Calculations on the reaction Ru(C6H6)(chd)* → Ru(cyclo[CCHCHCHCHCH])(chd)* + H* on Ru(10-11) (chd: 1,3-cyclohexadiene) with optB88-vdW//rev-vdW-DF2 (remark: the same calculation in rev-vdW-DF2 missed its lab check) yield an Ea from the adsorbed reactant of 0.70 eV and an apparent activation energy relative to the gas-phase reactant of -1.19 eV.
Calculations on the (011) surface plane of NiSi (nickel monosilicide) in Pnma (outer planes as cut: Ni2/Ni2/Si2/Si2 at depths of 0.0/0.4/1.1/2.1 Å, axes: 5.2 × 3.4 × 5.6 Å) with optB88-vdW//rev-vdW-DF2 (remark: not checked against measurements) yield an E_vac − EF of 4.82 eV. As measured, NiSi (Pnma) has a work function of 4.84 eV.
With HSE06 (partly with r²SCAN force constants) + T-matrix, we obtain for Au incorporated on the C sublattice (Au(C)) in 3C-silicon carbide in F-43m (charge state +3) (remark: not checked against measurements; the defect's scattering is probably a little low; a weak resonance can come from the cell's size; from a small supercell, whose images affect the defect strongly) a resonant frequency of phonon–defect scattering of 2.3 THz.
Calculations on wurtzite GaN doped with 25% Sc on the cation sites, with the dopants aligned in continuous columns along the c axis (Ga36Sc12N48 supercell, cell shape and volume relaxed to zero stress) with r²SCAN+rVV10 (remark: not checked against measurements) yield an open-circuit longitudinal sound velocity along the c axis of 7.52 km s⁻¹.